crystal, symmetry, case, method, result
NaW2O6, Fm-3m, -, r2SCAN, mean atomic volume 12.5 Å3/atom
O11Sr4Zr4, #6, -, r2SCAN, net spin moment 0.00 μB per atom
hexagonal B2Hf, -, (11-22) facet, r2SCAN, γ_surf 3.18 J/m2
In2MgN2, #166, carriers: electrons, HSE06, "minimum eigenvalue of the electron effective mass tensor at the HSE06 level 0.08 m₀; largest principal electron effective mass (HSE06) 0.16 m₀; assured conduction-band density of states effective mass at the HSE06 level 0.12 m₀; HSE06 Fermi surface complexity factor for electrons 1; assured HSE06 conduction-band complexity factor 1; smallest vertical energy difference, up to 5 eV, between the electron band and the next band near the conduction band edge in HSE06 3.34 eV"